First-principles data

At the r2SCAN level, a nanosheet of BiSbSeTe₂ (space group P2/m) (1L) shows an ionization energy of 5.29 eV.